AsPRh2Zr2 (space group P-4m2) by DFT (PBEsol) => mean electronic dielectric constant ε_∞ 16.36, directionally averaged long-wavelength refractive index 4.044
K2S4SiZn (space group I-4) by r2SCAN+D3(BJ)-ATM => mean electronic dielectric constant ε_∞ 4.075, directionally averaged long-wavelength refractive index 2.019, optical birefringence (extraordinary minus ordinary) -0.075
In2O3 (space group P-421c) by DFT (PBEsol) (remark: doubtful) => mean electronic dielectric constant ε_∞ 4.915, directionally averaged long-wavelength refractive index 2.217; vs experiment: In2O3 (Ia-3): electronic permittivity 3.95, refractive index 2.1
Cl2HRb3 (space group P-3m1) by DFT-LDA => mean electronic dielectric constant ε_∞ 2.551, directionally averaged long-wavelength refractive index 1.597, optical birefringence (extraordinary minus ordinary) -0.001
B2CSe (space group I-42d), same cell size and shape as B2CS by DFT (r2SCAN) (remark: doubtful) => mean electronic dielectric constant ε_∞ 8.130, directionally averaged long-wavelength refractive index 2.851
Mg2Cd2Hg2TeS5 (space group C2) by DFT (PBEsol) (remark: doubtful) => mean electronic dielectric constant ε_∞ 7.123, directionally averaged long-wavelength refractive index 2.669
AsI2O4Pb2Sb (space group Amm2) by DFT (PBEsol) => mean electronic dielectric constant ε_∞ 7.170, directionally averaged long-wavelength refractive index 2.678
Al4S2Se3Te (space group P1) by DFT (PBEsol) => mean electronic dielectric constant ε_∞ 6.106, directionally averaged long-wavelength refractive index 2.471
BaN2Zr (space group P4/nmm), at 16 GPa by DFT (r2SCAN) (remark: doubtful: two programs disagree under PBEsol) => mean electronic dielectric constant ε_∞ 7.188, directionally averaged long-wavelength refractive index 2.681
Ba6MoWO12 (space group R-3) by DFT (PBEsol) => mean electronic dielectric constant ε_∞ 4.329, directionally averaged long-wavelength refractive index 2.081, optical birefringence (extraordinary minus ordinary) -0.067
GeNa2PbSe4 (space group Cm) by DFT (PBEsol) => mean electronic dielectric constant ε_∞ 9.597, directionally averaged long-wavelength refractive index 3.098
AsB2P (space group I-42d), uniaxial [110] strain of -4.5% by DFT (PBEsol) (remark: doubtful) => mean electronic dielectric constant ε_∞ 9.738, directionally averaged long-wavelength refractive index 3.120
Ba4S5Se3Si2 (space group P1) by DFT (r2SCAN) => mean electronic dielectric constant ε_∞ 4.697, directionally averaged long-wavelength refractive index 2.167
HgMgS5Zn3 (space group R3m) by DFT (PBEsol) (remark: doubtful) => mean electronic dielectric constant ε_∞ 6.395, lattice thermal conductivity (κ_xx + κ_yy + κ_zz)/3 at 300 K 3.559 W/mK, phonon thermal conductivity perpendicular to the c-axis at 300 K 4.776 W/mK, lattice thermal conductivity (κ_xx + κ_yy + κ_zz)/3 at 300 K with one isotope per element 3.705 W/mK, directionally averaged long-wavelength refractive index 2.529
ordered AlAs0.8Sb0.2 (space group R3m) by DFT (PBEsol) (remark: doubtful) => mean electronic dielectric constant ε_∞ 10.13, directionally averaged long-wavelength refractive index 3.184
Br3Cl3GeRbSc (space group P1) by r2SCAN+D3(BJ) => mean electronic dielectric constant ε_∞ 3.373, directionally averaged long-wavelength refractive index 1.836
BCaKN2 (space group I-4m2) by EV93 => mean electronic dielectric constant ε_∞ 2.930, directionally averaged long-wavelength refractive index 1.712
CaO4Zn3 (space group Amm2) by DFT (PBEsol) (remark: doubtful) => mean electronic dielectric constant ε_∞ 4.475, directionally averaged long-wavelength refractive index 2.115
F4GeMg (space group Amm2) by EV93 => mean electronic dielectric constant ε_∞ 2.915, directionally averaged long-wavelength refractive index 1.707
HgNaO4Sb (space group I-4) by DFT (PBEsol) (remark: doubtful) => mean electronic dielectric constant ε_∞ 3.828, directionally averaged long-wavelength refractive index 1.957
ordered Cs0.2Na0.8H (space group C2/m) by DFT (r2SCAN) => mean electronic dielectric constant ε_∞ 2.880, directionally averaged long-wavelength refractive index 1.697
Au4BrClK4Rb2 (space group I-4m2) by r2SCAN+D4 (remark: doubtful) => mean electronic dielectric constant ε_∞ 4.574, directionally averaged long-wavelength refractive index 2.139
Ga2LiRbS4 (space group I-4) by r2SCAN+D3(BJ) => mean electronic dielectric constant ε_∞ 4.461, directionally averaged long-wavelength refractive index 2.112, optical birefringence (extraordinary minus ordinary) -0.061
AcLi2NaP2 (space group P-3m1) by DFT (PBEsol) (remark: doubtful) => mean electronic dielectric constant ε_∞ 10.28, directionally averaged long-wavelength refractive index 3.206